According to r2SCAN, tetragonal (P42/nmc) Hf0.5Zr0.5O2 with Sr on 6.25% of the cation sites and Nb on 12.5% of the cation sites (stress-free, one quasi-random Hf13Zr13Nb4Sr2O64 cell) (remark: not checked against measurements; the tetragonal cell is distorted, and is tetragonal only on average) has an average high-frequency dielectric constant ε∞ of 4.88.